AmO2 in I41/amd, No. 141 by PBEsol+U → calculated bandgap 0.2 eV
VCd3 in Pm-3m, No. 221, on the lattice of NbCd3 by DFT (LDA) → calculated bandgap 0.0 eV